Calculations on the gas-phase dissociative ionization e⁻ + BMe2 → BMe + CH3⁺ + 2 e⁻ with CCSD(T)//ωB97X-D3(BJ) (remark: not checked against measurements) yield a thermochemical threshold at 0 K of 12.85 eV. With r2SCAN-D4//ωB97X-D3(BJ), we obtain for the gas-phase abstraction Ni(dmap)2 + H → Ni(CH3N(CH3)CH2C(CH3)O)(dmap) + H2 (dmap: 1-dimethylamino-2-propoxide) (remark: the same calculation in ωB97M-V missed its lab check on transition metals' reaction enthalpies) an enthalpy change of the reaction at 298 K of -83.3 kJ mol⁻¹. Calculations on the 24 Zn atoms in low-density amorphous InGaZnO₄ (4.75 g/cm³) (quenched structure 3, no defects) with r²SCAN (remark: not checked against measurements; a learned potential made the glass) yield a mean initial-state ΔE_B(Zn 1s) for the 22 sites with Zn–O coordination number 4 (zero at the mean of all Zn sites) of 0.01 eV. With RPA@PBEsol//r2SCAN+rVV10, we obtain for the reaction O(surface) + H2S(g) → S(surface) + H2O(g) on initially bare (1̄11) surface of monoclinic HfO₂ with sulfur replacing 0.8 oxygen atoms per square nanometer (1.31 nm² supercell) (remark: not checked against measurements) a mean reaction energy between zero coverage and this coverage of -0.42 eV. With ωB97M-V//ωB97X-D3(BJ), we obtain for gaseous MoHF⁻ (anion of: fluorohydridomolybdenum) a ground-state spin multiplicity (2S + 1) of 6. With PBEsol on rescaled r2SCAN geometries, we obtain for a free-standing (100) slab, 0.63 nm thick, of W (#229) (thickness 4 ML, temperature 300 K, current direction [011]) (remark: not checked against measurements; functionals differ widely on its moments) a ballistic conductance per unit width of 8.46 G₀/nm, a ballistic conductance per unit cross-sectional area of 1.04 ×10¹⁵ S/m², a ratio of ballistic conductance per cross-sectional area to that of the bulk of 1.15 and a (σ/τ)/(σ/τ)_bulk at equal constant τ of 0.519. Calculations on gaseous ZnC12H24N2S4 in the saturated vapor over solid Zn2(C6H12NS2)4 (C6H12NS2 has SMILES CCN(C(=S)[S-])C(C)C) (crystalline molecular solid, P21/c symmetry, primitive-cell Z = 2) with PBE0-D4//rev-vdW-DF2 (remark: the same calculation in rev-vdW-DF2 missed its lab check on differences between like compounds; melting and decomposition are ignored; this method overstates metal-organics' vapor pressures, on average over tenfold) yield a molar fraction at a saturation vapour pressure of 1 Torr of 1. With HSE06, we obtain for monoclinic (P21/c) ZrO2 with Mn on 6.25% of the cation sites and compensating vacancies on 3.12% of the O sites (stress-free, one quasi-random Zr30Mn2O62 cell) (remark: not checked against measurements) a pseudocubic short-axis length of 5.157 Å, a b_pc (a_pc ≤ b_pc ≤ c_pc) of 5.196 Å and a largest pseudocubic lattice parameter of 5.319 Å. Calculations on polar orthorhombic (Pca21) ZrO2 with Y on 6.25% of the cation sites, Ce on 3.12% of the cation sites and compensating vacancies on 1.56% of the O sites (stress-free, one quasi-random Zr29Y2CeO63 cell, uniform polarization reversal through the tetragonal structure) with HSE06 on r2SCAN+rVV10 geometries (remark: not checked against measurements) yield an activation barrier for ferroelectric switching of 30.0 meV per formula unit. Calculations on the reaction Al* + 3 F* + HCOOH(g) → AlF2(HCOO)(g) + HF(g) at the added Al atom (originally bonded to 5 F) on α-AlF3(01-12) with one added AlF3 unit (1.92 nm² cell) with r2SCAN+rVV10 (remark: this method missed its lab check on which materials etch) yield an energy of the overall reaction per atom removed of 3.16 eV. Calculations on polar orthorhombic (Pca21) HfO2 with Si on 6.25% of the cation sites and uncompensated vacancies on 1.56% of the O sites (stress-free, one quasi-random Hf30Si2O63 cell, uniform polarization reversal with oxygen crossing the cation planes, through Pbcm) with r2SCAN+rVV10 yield a volume per cation at the transition state of 32.27 Å³ and a theoretical bandgap (at the transition state) of 1.8 eV. With r2SCAN+rVV10, we obtain for single Cr atom on freestanding pristine monolayer GaS (as adsorbed) a q_Bader(Cr) of 0.88 e, a site-projected moment of Cr (Hirshfeld scheme) of 3.82 μ_B, a total magnetization of 4 μ_B, a closest Cr–S distance of 2.27 Å and a closest Cr–Ga distance of 2.42 Å. Calculations on an ordered alloy with B substituting for 1 of 8 Si atoms in Si (#227) (P4̄3m Si₇B cell, zero net charge, (111)[112̄] shear deformation with all other strains free to relax) with RPBE yield a shear stress (true) at 21% applied shear strain of 7.45 GPa, a shear stress (true) at 24.5% applied shear strain of 7.88 GPa, a shear stress (true) at 28% applied shear strain of 8.05 GPa, a shear stress (true) at 31.5% applied shear strain of 8.26 GPa, a shear stress (true) at 35% applied shear strain of 8.12 GPa and a shear stress (true) at 38.5% applied shear strain of 6.60 GPa. Calculations on gaseous GaMe3(AsH3)⁻ (doublet, anion of: (arsine)trimethylgallium) with ωB97X-D3(BJ) (remark: the ion is at best metastable) yield a net atomic charge of gallium in the Hirshfeld scheme of 0.31 e, a Hirshfeld charge q(CH3) of each methyl ligand of -0.30 e, a Hirshfeld charge on the arsine ligand of -0.41 e, a Hirshfeld spin on Ga of 0.17, a Hirshfeld spin population on each methyl ligand of 0.02 and a Hirshfeld spin population on the arsine ligand of 0.75. Calculations on the reaction O-H* + Hf(MeCp)2Me(OMe) → O-Hf(MeCp)2Me* + MeOH (Hf(MeCp)2Me(OMe) = methoxo(methyl)bis(methylcyclopentadienyl)hafnium) at a full inhibitor layer of butylphosphonic acid (bound by BuPO3H2 + OH* → PC4H10O3* + H2O; 3.4 per nm²) on a-SiO₂ (4.1 OH/nm²) (surface cell area 1.45 nm²) with HSE06-D3(BJ)//r2SCAN+rVV10 (remark: not checked against measurements; a spectator ligand has slipped on or left its metal; one patch of a glass that a learned potential made; the slab has a lower form) yield an energy change of reaction from isolated reactants to adsorbed products of 2.36 eV. Calculations on the reaction Ga(CH3)3* → Ga vacancy + Ga(CH3)3(g) at a top Ga atom (originally bonded to 3 F and 2 O) on fluorinated β-Ga₂O₃(010), θ(F) = 11.6 nm⁻² (1.37 nm² supercell) with RPBE//r2SCAN+rVV10 (remark: not checked against measurements; a state may be metastable; the surface is metastable, as it has a lower form) yield an energy required for desorption of the etch product of 1.33 eV. Calculations on regular Hf–O bond near the interface between amorphous InGa₃Zn₂O₈ and amorphous HfO₂ on top of it (3.0 Å into the amorphous HfO2 from interface 1, total charge 0, reaction: among the atoms of Hf-O + HF, a step that breaks O-Hf, O-H, O-Hf, O-Hf, Hf-O, Hf-O and Hf-F and forms Zn-O, O-Hf, O-Hf, O-Hf, O-Hf, O-Hf, O-H, Hf-F, Hf-O, Hf-F and Hf-O) with HSE06 (remark: one path at one site in one model; a more direct path may be much lower; may include a change elsewhere in the stack; more than one step, with one saddle converged; not checked against measurements) yield a ΔE_TS vs. neutral site + HF(g) of 0.47 eV. With optB88-vdW//rev-vdW-DF2, we obtain for the reaction Mo(PhEt)* → Mo* + PhEt* on Mo(110) precovered with 8.0 O per nm² (1.12 nm² cell, PhEt: ethylbenzene) (remark: this method puts whole depositions too far uphill; the layer rearranges into a higher form than its reference, and a lower one may exist) a reaction energy at infinite separation of the adsorbed species of 0.49 eV. Calculations on an isolated pair of neutral Mg and Rh atoms (lowest electronic state found, relative to the separate atoms) with scalar-relativistic r2SCAN (remark: not checked against measurements) yield an E_int at R = 1.8 Å of 1.012 eV, an E_int at R = 2 Å of -0.725 eV and an E_int at R = 2.2 Å of -1.330 eV. Calculations on TaBr₅* + AlH₃* → AlH₃Br* + TaBr₄* on Al₃Ta(110) (Al termination) with rev-vdW-DF2 (remark: this method puts whole depositions too far uphill) yield a reaction energy at infinite separation of the adsorbed species of -1.12 eV. Calculations on Si at the Σ5 (310)[001] symmetric tilt grain boundary in fcc Cu (substituting for Cu, 2.47 solute atoms per nm²) with LAK + Landauer transport (remark: the same calculation in r2SCAN missed its lab check on pure metals' clean boundaries; may not be converged) yield an excess specific resistance relative to the clean boundary of 0.126 fΩ m², a specific resistance (resistance × area) of 0.283 fΩ m², a 1 − T̄ (T̄ = mean electron transmission probability) of 24.4 % and an area-normalized Landauer conductance of 0.8625 ×10¹⁵ S/m². With ωB97M-V//PBE0-D3(BJ), we obtain for the gas-phase reaction TaF4(NEtMe) → TaHF4 + MeN=CHMe (remark: not checked against measurements) a reaction enthalpy ΔH_r at T = 298 K of 194.4 kJ mol⁻¹, a reaction free energy at 298 K and 1 bar of 145 kJ mol⁻¹, a reaction free energy at 500 K and 1 bar of 109 kJ mol⁻¹ and a reaction free energy at 700 K and 1 bar of 73 kJ mol⁻¹. Calculations on a Zn atom (bonded to 4 O at 1.94 to 2.06 Å) (the lower in coupling of 2 such) in amorphous ternary oxide containing indium and zinc in a mole ratio of 1 to 5 (quenched structure 2, no defects) with LAK on r2SCAN geometries (remark: such values missed their lab check; a learned potential made the glass) yield a ⁶⁷Zn quadrupolar coupling constant C_Q of 15.3 MHz. Calculations on the ligand transfer F* + Si(CH3)4 → CH3* + SiF(CH3)3, which hands CH3 to a top Hf atom (originally bonded to 6 F) on HfF₄ (amorphous) (1.39 nm² supercell) with r2SCAN+rVV10 (remark: one site of one small amorphous model) yield an interatomic C-Hf distance in the activated complex (bond made by the reaction) of 2.29 Å, an interatomic Si-F distance in the activated complex (bond made by the reaction) of 2.01 Å, a Si-C separation at the saddle point (bond broken in the reaction) of 2.44 Å, a F-Hf separation at the saddle point (bond broken in the reaction) of 2.01 Å and a lower bound for the TS imaginary mode (magnitude) of 219 1/cm.